MgZrN₂ (I4₁/amd) | WC (remark: doubtful: it includes the strain energy of another functional's geometry) | formation energy -1.52 eV/atom
Lu₂NiZn (Fm3̄m) | r²SCAN | formation energy -0.39 eV/atom
GaAlBSb₃ (Imm2) | LAK | formation energy 0.08 eV/atom
InGaS2 (Cm) | rev-vdW-DF2 | formation energy -0.63 eV/atom
Hg2Ge2P3As (C2) | PET-OMat-S (machine-learned potential) | formation energy 0.04 eV/atom
CdGaSn2 (P4/mmm) | r2SCAN+D3(BJ) | formation energy 0.16 eV/atom
Ga3Al5As4Bi4 (R3m) | GGA-PBEsol | formation energy -0.07 eV/atom
BaPdO3 (P63/mmc) | r²SCAN | formation energy -1.64 eV/atom